| Compound | Space group | System | Method | Remark | Result | observed |
|---|---|---|---|---|---|---|
| CdMnTe2 | Cm, monoclinic | (001) biaxial strain, ε = -2% | PBEsol | doubtful | direction-averaged hole mass mh (harmonic mean) 0.331 m0 | - |
| Rb2CdGeSe4 | I-4, tetragonal | - | PBEsol+D3 | - | direction-averaged hole mass mh (harmonic mean) 0.580 m0 | - |
| Mg2SnSiN4 | I-42m, tetragonal | under 3 GPa | EV93 | - | direction-averaged hole mass mh (harmonic mean) 1.449 m0 | - |
| SrTiO3 | P4mm, tetragonal | constrained to the BaTiO3 lattice | GLLB-SC | doubtful | direction-averaged hole mass mh (harmonic mean) 1.705 m0 | - |
| In4SiS4 | Cc, monoclinic | uniaxial [010] strain of +2% | r2SCAN | - | direction-averaged hole mass mh (harmonic mean) 0.279 m0 | - |
| Mg2Nb2O7 | C2/m, monoclinic | - | rMS-RPBEl | - | direction-averaged hole mass mh (harmonic mean) 1.566 m0 | - |
| Li2CrBr4 | C2/m | - | HSE06 | - | direction-averaged hole mass mh (harmonic mean) 2.421 m0; highest spin moment of any atom 3.739 μB | - |
| BaSbO3 | C2/m, monoclinic | - | HSE06 | doubtful | direction-averaged hole mass mh (harmonic mean) 0.592 m0 | - |
| WMo3Se8 | P-6m2, hexagonal | - | r2SCAN | - | direction-averaged hole mass mh (harmonic mean) 1.006 m0 | - |
| Ba2Sr4N3H3 | C2/m, monoclinic | (010) biaxial strain, ε = +1% | HSE06 | doubtful | direction-averaged hole mass mh (harmonic mean) 1.772 m0 | - |
| C30H36Br2N2O4 | P-1 | at 1 GPa | rVV10 | doubtful: the cell isn't fully relaxed | direction-averaged hole mass mh (harmonic mean) 2.132 m0 | - |
| Cs2SCl2Br4 | I4/mmm, tetragonal | - | WC | doubtful | direction-averaged hole mass mh (harmonic mean) 1.218 m0 | - |
| NaBaP | F-43m, cubic | - | LDA | doubtful | direction-averaged hole mass mh (harmonic mean) 1.174 m0 | - |
| Kr | Fm-3m, cubic | - | HLE17 | doubtful: the result may owe much to the strain of another method's geometry | direction-averaged hole mass mh (harmonic mean) 4.027 m0 | - |
| Au2GeSe3 | Cmc21, orthorhombic | +1.5% (100) biaxial strain, out-of-plane dimension fixed | rev-vdW-DF2 | - | direction-averaged hole mass mh (harmonic mean) 0.946 m0; strain energy per atom 1.999 meV atom⁻¹; average in-plane normal stress (+ tensile, − compressive) 0.896 GPa | - |
| Cd2HgZnS4 | Pm, monoclinic | - | GLLB-SC | - | direction-averaged hole mass mh (harmonic mean) 0.411 m0 | - |
| Cd6S2Se3Te | Pm, monoclinic | uniaxial [001] strain of +1.6% | PBEsol+D3 | - | direction-averaged hole mass mh (harmonic mean) 0.177 m0 | - |
| Mg3V2Se8 | R-3m, rhombohedral | - | LAK | - | direction-averaged hole mass mh (harmonic mean) 0.479 m0 | - |
| C4H10NO5Re | Pca21, orthorhombic | under 1 GPa | HSEsol+SOC | doubtful | direction-averaged hole mass mh (harmonic mean) 7.238 m0 | - |
| B5AlN4P2 | R3 | +0.5% biaxial strain in the (0001) plane | LDA | - | direction-averaged hole mass mh (harmonic mean) 0.895 m0 | - |
| Zn7Se6Te | R3m, rhombohedral | - | WC | - | direction-averaged hole mass mh (harmonic mean) 0.282 m0 | - |
| zincblende CdS | F-43m, cubic | - | r2SCAN | - | direction-averaged hole mass mh (harmonic mean) 0.348 m0; Hill-averaged shear modulus GH 17.01 GPa; E_Hill 46.70 GPa; elastic constant C11 73.29 GPa; elastic constant C12 55.00 GPa | CdS (hexagonal, P63mc): shear modulus 15 GPa (polycrystal, 293 K), Young's modulus 42 GPa (polycrystal, 293 K); CdS (wurtzite, P63mc): hole mass 0.8 m_e |
| BeMnTe2 | I-42d | - | r2SCAN | - | direction-averaged hole mass mh (harmonic mean) 0.556 m0; highest spin moment of any atom 4.329 μB; median energy of optical transitions 5.146 eV | - |
| rocksalt BaO | Fm-3m, cubic | sheared by +4.5% between the [001] and [110] axes | sX-LDA | doubtful | direction-averaged hole mass mh (harmonic mean) 0.911 m0 | - |
| NbIrPb | F-43m | - | LDA | doubtful | direction-averaged hole mass mh (harmonic mean) 0.693 m0 | - |
| Cs2CrF4 | I4/mmm | - | PBEsol | not the ground state; doubtful | direction-averaged hole mass mh (harmonic mean) 2.997 m0 | - |
| Bi2VAsO8 | I-4, tetragonal | - | PBEsol | - | direction-averaged hole mass mh (harmonic mean) 1.112 m0; median energy of optical transitions 5.809 eV | - |
| Ag4Cd2SiGeS8 | Pm, monoclinic | - | r2SCAN | - | direction-averaged hole mass mh (harmonic mean) 1.000 m0 | - |
| Cu4I3Cl | P-43m, cubic | (001) biaxial strain, ε = -0.5% | GLLB-SC | - | direction-averaged hole mass mh (harmonic mean) 0.477 m0 | - |
| AlVO4 | I41/amd, tetragonal | - | MS2 | - | direction-averaged hole mass mh (harmonic mean) 1.406 m0 | - |
| NaNbWO6 | P-421m, tetragonal | - | PBEsol | - | direction-averaged hole mass mh (harmonic mean) 3.523 m0 | - |
| CaAl2S4 | I422, tetragonal | uniaxial [100] strain of +1.6% | HSE06 | doubtful | direction-averaged hole mass mh (harmonic mean) 1.062 m0 | - |